Computed values

Formula; Space group; Functional; Remark; Formation energy [eV/atom]
tetragonal Ga3InSb4; No. 115; r²SCAN; -; -0.22
trigonal AsCl6MgTl; No. 149; LDA; -; -1.35
hexagonal Al3LaNi2; No. 191; PBEsol; -; -0.58
tetragonal AuGaSe2; No. 84; TPSS; doubtful: it includes the strain energy of another functional's geometry; -0.35
rhombohedral H6Li2MgZn; No. 146; RPA@r2SCAN; -; -0.20
Hf2NbSb; P4/mmm; MS1; -; -0.39
orthorhombic Al2CoPt; No. 26; optPBE-vdW; -; -0.62
In4As3P; Pm-3m; r²SCAN; -; -0.14